With DFT (r2SCAN), we obtain for InGaPSb [Pmm2] an a of 4.206 Å, a length of lattice vector b of 4.267 Å and a lattice parameter c of 6.058 Å.
With PBE+D3(BJ), we obtain for a Pb-on-Ga substitution (next to 1 In and 3 Se) in Ga2In2SSe3 [P3m1] (1 in every 8, with +1% equibiaxial strain parallel to (0001) in the ordered crystal's frame) an a of 3.889 Å, a lattice parameter c of 16.20 Å, an average distance from the dopant site to its 4 nearest neighbors of 2.836 Å and a relative change in mean atomic volume of 0.856 %.
With DFT (r2SCAN), we obtain for a Ti-on-Mo substitution (6-fold site) in Al2Mo3Nb3C4 [P-3m1] (16.7% Ti doping) an a of 3.075 Å, a lattice parameter c of 18.85 Å, an average distance from the dopant site to its 6 nearest neighbors of 2.185 Å and a relative change in mean atomic volume of -0.268 %.
With DFT (PBE), we obtain for a F-on-O substitution (6-fold site) in TiSrO3 [Imma] (16.7% F doping) an a of 5.655 Å, a length of lattice vector b of 7.847 Å, a lattice parameter c of 5.655 Å, an average distance from the dopant site to its 2 nearest neighbors of 2.167 Å and a relative change in mean atomic volume of 2.917 %.